InGa$_2$N$_3$ [P3m1]
functional: PET-OMAD-S (machine-learned potential)
heat of formation: -0.34 eV/atom